First-principles data

When B on Si's site next to Hf on Si's site in alpha-quartz SiO2 in P3221 (charge 0, spin 1/2, about C1 symmetry, nucleus: Si with 4 O at 1.60 to 1.62 Å, 3.35 Å from the atom with the most spin) is calculated with HSE06 hybrid DFT (remark: the isotropic part lacks core polarization), the ²⁹Si A-tensor principal component of least magnitude is -0.03 MHz, the intermediate-magnitude principal value of the ²⁹Si hyperfine tensor is 0.83 MHz and the silicon-29 hyperfine interaction along the principal axis of strongest coupling is 0.96 MHz.
When Si-site Mg in 3C-carborundum (3C polytype, charge +1, spin 3/2, about Td symmetry, nucleus: Si with 4 C at 1.88 to 1.89 Å, 3.58 Å from the atom with the most spin, mean of 6 alike) is calculated with HSE06 hybrid DFT (remark: the isotropic part lacks core polarization), the ²⁹Si A-tensor principal component of least magnitude is 0.40 MHz, the intermediate-magnitude principal value of the ²⁹Si hyperfine tensor is 0.67 MHz and the silicon-29 hyperfine interaction along the principal axis of strongest coupling is 0.79 MHz.